Simulation summary

## Si(100)-(2×1):Br with one Br per dimer Si atom, one impact of a neutral 50 eV Ar atom, 0° incidence (along the normal), aimed 0.1 Å from the top Si atom, passing an Br 2.1 Å above the top at 0.77 Å and an Si at the top at 0.10 Å, slab temperature 0 K
r2SCAN molecular dynamics results
remark: one trajectory, not a mean
greatest depth of the Ar (below the host's highest atom, negative above it): -2.43 Å
closest approach of the projectile to any Br atom: 1.45 Å
closest approach of the projectile to any Si atom: 2.62 Å
greatest recoil energy of any of the slab's Si atoms: 3.11 eV
greatest recoil energy of any of the slab's Br atoms: 24.24 eV

## hydroxylated Al₂O₃(0001) of the α phase, with 15.3 bridging OH groups per nm², reaction OH* + H2O2 → OOH* + H2O (surface group's replacement), periodic cell with a 1.37 nm² cross section
HSE06-D3(BJ)//r2SCAN+rVV10 results
remark: not checked against measurements
adsorption energy before reaction (negative if bound): -0.76 eV
reaction energy (from the separated reactants to the separated products, at the best site found): -0.29 eV

## In1 P1, Cᵢ, charge-neutral, N↑ − N↓ = 2
r2SCAN + T-matrix and Boltzmann transport results
remark: this method missed its lab check; leaves out scattering by the defect's spin or reorientation; rough, as an atom is too loosely held to be harmonic
threshold defect concentration (lowering the lattice thermal conductivity at 300 K by 10%): 1.1e+18 cm⁻³
threshold defect concentration (lowering the lattice thermal conductivity at 300 K by 50%): 3.1e+19 cm⁻³

## 4H-SiC (space group P6₃mc), Cl(C)–Al(Si) center, 4H polytype, charge -1, spin 1/2, on the hexagonal site of C and the quasi-cubic site of Si, about C1 symmetry, nucleus: Si with 4 C at 1.88 to 1.90 Å and 1 Si at 2.63 Å, 2.63 Å from the atom with the most spin
r2SCAN on HSE06 geometries results
remark: the isotropic part lacks core polarization
isotropic ²⁹Si hyperfine coupling a: -11.7 MHz
axial ²⁹Si hyperfine coupling b (A∥ = a + 2b): -1.19 MHz

## second transition state in the aqueous cleavage of the Si-O bond of Si(OH)3-OSi(NH2)3 (a cluster model of silicon oxynitride) by acid hydrolysis with H3O⁺, 3 further explicit waters, etchant at 1 mol/L, associative path; at this point: Si-O breaks
ωB97M-V/SMD//B3LYP-D4 results
Si-O Wiberg bond order (bond to the leaving group): 0.12
intrinsic atomic orbital charge on the central Si: 1.93 e
intrinsic atomic orbital charge on the leaving O: -1.09 e

## Al3 Ni2 (space group P3̄m1), titanium diffusing by the vacancy mechanism, substitutional on the Al site, paired with V_Al
r2SCAN results
Bader charge of Ti (in the lowest state): 1.41 e
magnetic moment of Ti (in the lowest state): 0 μB
relaxation volume (in the lowest state): -1.8 Å³
shortest Ti-Ni distance (in the lowest state): 2.39 Å
shortest Ti-Al distance (in the lowest state): 2.82 Å

## a-SiO_x with x = 1.75 (simulation cell: Si₄₀O₇₀), reaction Si-O + HCl → Si-Cl + H-O of one molecule with one Si-O bond, at one 1.64 Å bond picked for a low product, with the attacked Si bonded to 3 O and 1 Si, and the leaving O to 2 Si at an angle of 139° to the bond, with the molecule beside it, before it reacts
r2SCAN+rVV10 results
remark: the glass is a bond-switching model
Bader charge of the attacked Si: 2.53 e
Bader charge of the leaving O: -1.64 e
Bader charge of the molecule's Cl: -0.30 e
Bader charge of the transferred H: 0.32 e

## C1 W1 (space group P6̄m2), Pt(C), rich limits from the elemental reference phases or the onset of spontaneous vacancy formation, neglecting secondary compound phases
PBEsol on r2SCAN geometries results
remark: not checked against measurements
solution energy (W-rich, Pt from bulk Pt): 7.75 eV
solution energy (C-rich, Pt from bulk Pt): 8.24 eV

## SiO₂(101) surface (α-cristobalite) bearing 4.9 OH/nm² as single silanols, reaction O-Fe(C5H5)* + H2O + H2O → O-Fe(OH)* + CpH + H2O (co-reactant's ligand exchange; following O-H* + FeCp2 → O-Fe(C5H5)* + CpH; the grafted Fe is bonded to one O and one OH of the surface), 1.63 nm² slab cell
HSE06-D3(BJ)//r2SCAN+rVV10 results
remark: not checked against measurements
co-adsorption energy of both molecules before reaction (negative if bound): -1.48 eV
reaction energy (from the separated reactants to the separated products): 0.22 eV
reaction energy (from the separated reactants to the adsorbed products, before desorption): -1.41 eV
desorption energy of both gaseous products: 1.63 eV

## amorphous phase of GeS₂, one CO molecule
r2SCAN on r2SCAN+rVV10 geometries results
remark: not checked against measurements; a learned potential made the glass; in some cells the barrier is only a lower bound for its path, or one of the path's saddles is unconfirmed, so the barrier may be too low
barrier to permeation (highest point of the easiest path through the glass, relative to the free gas, median over 5 cells): 0.70 eV
barrier to diffusion (highest point of the easiest path through the glass, relative to the lowest site, median over 5 cells): 0.74 eV

## H_i near the Si₃N₄/GaN(11̄00) interface, 0.0 Å from interface 2 on the GaN side, binds 1 N when charged +1 and 1 Si when charged -1
HISS results
remark: one site in one model; shallow levels aren't counted; its depth differs with its charge
stable charge with the Fermi level at the VBM of GaN: 1 e
stable charge with the Fermi level at the CBM of GaN: -1 e

## amorphous phase of ZrSiO₄, reaction Zr-O + NH3 → Zr-NH2 + H-O of one molecule with one Zr-O bond, for one representative 1.99 Å Zr–O bond, attacked Zr coordinated by 6 O, leaving O by 3 Zr, at 107° and 119° to the breaking bond
r2SCAN on r2SCAN+rVV10 geometries results
remark: not checked against measurements; a learned potential made the glass; other bonds change too; the search is unsure in glasses with a metal
energy of the molecule beside the bond before it reacts (relative to the free gas and the empty glass): 0.45 eV

## zinc-blende CdTe (space group F-43m), Sb on Te's site
r2SCAN+rVV10 results
unpaired electrons (charge 0): 1
unpaired electrons (charge -1): 0.0

## hexagonal La₂O₃ (space group P3̄m1), V(La)–Hf(La) center, charge +1, spin 1/2, about C1 symmetry, nucleus: La with 7 O at 2.27 to 2.82 Å, 2.63 Å from the atom with the most spin
PBEsol on HSE06 geometries results
remark: a lower, rearranged state exists; the isotropic part lacks core polarization
isotropic ¹³⁹La hyperfine coupling a: -9.25 MHz
axial ¹³⁹La hyperfine coupling b (A∥ = a + 2b): 0.71 MHz

## gas-phase silylation Pt(CH3)3Cp + SiH4 → Pt(SiH3)(CH3)2Cp + CH4
r2SCAN-D4 on a saddle from the learned potential OrbMol-v2 results
remark: not checked against measurements; DFT didn't confirm this saddle
transition-state electronic energy relative to the separated reactants (singlet path, step 2 of 2): 95.2 kJ/mol

## the reaction Sc(N(CH3)2)3* → Sc(N(CH3)2)2* + N(CH3)2* on Al/Sc-terminated Al3Sc(111) precovered with 3.4 CH3CH(CH2)CH3 per nm², 2.03 nm² cell
RPBE//rev-vdW-DF2 results
remark: the saddle has no imaginary mode on a rigid slab; the reactant is unbound in this method, so this means little
activation barrier from the adsorbed reactant: 4.11 eV